DFT results

At the RPBE level, an isolated W adatom on a pseudomorphic Zn monolayer on Cu(111) (remark: the same calculation in r2SCAN+rVV10 missed its lab check on metal adatoms; the adatom is metastable, as it's lower once it enters or rearranges the surface; functionals disagree on its spin; the added element's arrangement is assumed) shows an E_ads (vs. isolated atom, negative = bound) of -3.227 eV.

According to RPBE, a single Ru adatom on Ru(0001) with 25% of the surface-layer atoms replaced by Sb (remark: the same calculation in r2SCAN+rVV10 missed its lab check on metal adatoms; functionals disagree on its spin; the added element's arrangement is assumed) has an E_ads (vs. isolated atom, negative = bound) of -4.101 eV.